First-principles data

Q: What does HSE06 give for Al3GaPd4La2 (space group P-4m2) (remark: doubtful)?
A: The average DOS within approximately ±0.2 eV of the Fermi level is 0.575 states/eV per atom.

Task: estimate the mTASK result for Cu5Ni4 (space group I4/mmm).
Answer: average DOS within approximately ±0.2 eV of the Fermi level 0.707 states/eV per atom, spin polarization P close to the Fermi level -63.16 % and largest local magnetic moment (spin contribution) 0.660 μ_B

Task: estimate the rMS-RPBEl result for HfPd2NiGe2 (space group P-4m2).
Answer: average DOS within approximately ±0.2 eV of the Fermi level 0.665 states/eV per atom

Task: estimate the rMS-RPBEl result for HgSnSTe (space group P21/m).
Answer: average DOS within approximately ±0.2 eV of the Fermi level 0.283 states/eV per atom

Task: estimate the PBEsol result for CdNi6Mn (space group P4/mmm).
Answer: average DOS within approximately ±0.2 eV of the Fermi level 1.180 states/eV per atom, spin polarization P close to the Fermi level -18.71 %, largest local magnetic moment (spin contribution) 3.019 μ_B, magnetocrystalline anisotropy per atom (positive favours an easy axis over an easy plane) 0.032 meV per atom, MAE density (easy axis if positive) 0.439 MJ/m³ and orbital moment m_orb of the most strongly magnetic element 0.015 μ_B

Q: What does PBEsol give for Co4W (space group I4/m)?
A: The average DOS within approximately ±0.2 eV of the Fermi level is 1.252 states/eV per atom, the spin polarization P close to the Fermi level is -21.01 %, the G_VRH is 125.0 GPa, the aggregate Young's modulus Y (VRH) is 324.1 GPa, the C11 is 396.0 GPa and the C12 is 169.7 GPa.

Task: estimate the r2SCAN+rVV10 result for an atomically thin sheet of ReMo2WS8.
Answer: average DOS within approximately ±0.2 eV of the Fermi level 0.276 states/eV per atom

Q: What does LAK give for YScSe (space group P4/nmm)?
A: The average DOS within approximately ±0.2 eV of the Fermi level is 0.724 states/eV per atom.

Task: estimate the vdW-DF3-opt2 result for Nb4W (space group C2/m).
Answer: average DOS within approximately ±0.2 eV of the Fermi level 1.212 states/eV per atom

Task: estimate the PBEsol result for Cu5AgCo (space group R3m).
Answer: average DOS within approximately ±0.2 eV of the Fermi level 0.503 states/eV per atom, spin polarization P close to the Fermi level -38.88 % and largest local magnetic moment (spin contribution) 1.629 μ_B

Q: What does PBEsol give for CuFe2Zr3 (space group Cmmm)?
A: The average DOS within approximately ±0.2 eV of the Fermi level is 0.695 states/eV per atom.

Task: estimate the HSE06 result for Pt2CoTi2Si4 (space group P-3m1).
Answer: average DOS within approximately ±0.2 eV of the Fermi level 0.516 states/eV per atom, G_VRH 41.08 GPa, aggregate Young's modulus Y (VRH) 114.3 GPa, C11 255.1 GPa, C12 151.1 GPa and C13 141.0 GPa

Task: estimate the MS-B86bl result for UNI (space group P4/nmm) (remark: doubtful).
Answer: average DOS within approximately ±0.2 eV of the Fermi level 1.035 states/eV per atom and spin polarization P close to the Fermi level 100 %

Task: estimate the PBEsol result for NiLaO3 (space group P4/mbm).
Answer: average DOS within approximately ±0.2 eV of the Fermi level 0.309 states/eV per atom, spin polarization P close to the Fermi level -20.67 % and largest local magnetic moment (spin contribution) 0.268 μ_B

Q: What does PBEsol give for AuAg4CuSn4 (space group Pm) (+1% biaxial strain in the (100) plane, other dimensions held)?
A: The average DOS within approximately ±0.2 eV of the Fermi level is 0.323 states/eV per atom, the ΔE vs. the undeformed cell is 2.042 meV per atom and the mean in-plane stress σ_∥ (positive = tensile) is 1.660 GPa.

Q: What does HSE06 give for PdLi2Sr (space group Cmcm)?
A: The average DOS within approximately ±0.2 eV of the Fermi level is 0.333 states/eV per atom, the G_VRH is 13.99 GPa, the aggregate Young's modulus Y (VRH) is 35.58 GPa, the Poisson's ratio ν_H in the Hill approximation is 0.272, the polycrystalline longitudinal sound velocity is 3.526 km/s and the polycrystalline transverse sound velocity is 1.973 km/s.

Q: What does OFR2 give for AlPd7 (space group Fm-3m)?
A: The average DOS within approximately ±0.2 eV of the Fermi level is 1.316 states/eV per atom.

Task: estimate the r2SCAN result for GaIn3BAs5 (space group R3m).
Answer: average DOS within approximately ±0.2 eV of the Fermi level 0.038 states/eV per atom

Task: estimate the LAK result for Ti3Al4 (space group I4/mmm).
Answer: average DOS within approximately ±0.2 eV of the Fermi level 0.672 states/eV per atom

Q: What does HSE06+D3(BJ) give for ZrPoTe (space group P6_3mc)?
A: The average DOS within approximately ±0.2 eV of the Fermi level is 0.238 states/eV per atom.

Task: estimate the LDA+SOC result for La3S4 (space group Cmmm).
Answer: average DOS within approximately ±0.2 eV of the Fermi level 0.335 states/eV per atom

Task: estimate the SCAN result for Zr2Hf2O (space group P4/mmm).
Answer: average DOS within approximately ±0.2 eV of the Fermi level 0.708 states/eV per atom

Q: What does r2SCAN give for AlTaK2O6 (space group Fm-3m) (-3% uniaxial strain parallel to [001])?
A: The average DOS within approximately ±0.2 eV of the Fermi level is 0.586 states/eV per atom, the ΔE vs. the undeformed cell is 9.758 meV per atom and the σ_uniaxial (tensile > 0) is -9.241 GPa.

Task: estimate the revTPSS result for V3Cr3Ge2 (space group R32).
Answer: average DOS within approximately ±0.2 eV of the Fermi level 0.492 states/eV per atom